DFT results

crystal	symmetry	system	method	remark	substitution energy [eV]
rutile VO2	P42/mnm	phosphorus-for-oxygen substitution, 1 in every 16 substituted	DFT-PBEsol	-	5.77
tetragonal ZrO2	-	gold-for-zirconium substitution, 1 in every 16 substituted	DFT-HSE06	-	13.13
4Hb-TaSe2	P63/mmc	Ge substituting for Se (site 1 of 2), 1 in 24	SCAN+rVV10	doubtful: it includes the strain energy of another functional's geometry	2.10
KInO2	R-3m	Si substituting for In, 1 in 7	DFT-PBEsol	-	-0.84
CuBS2	I-42d	nickel-for-copper substitution, 1 in every 8 substituted	DFT-r2SCAN	-	0.25
AlTa5Si2	Fmmm	indium-for-aluminum substitution, 1 in every 4 substituted	MACE-MPA-0 (machine-learned potential)	-	1.72
TaLaBa2O6	R-3	iridium-for-tantalum substitution, 1 in every 4 substituted	vdW-DF-cx	doubtful: it includes the strain energy of another functional's geometry	8.24
La2CaSe4	I-42d	iodine-for-selenium substitution, 1 in every 16 substituted	DFT-HSE06	doubtful: it includes the strain energy of another functional's geometry	2.13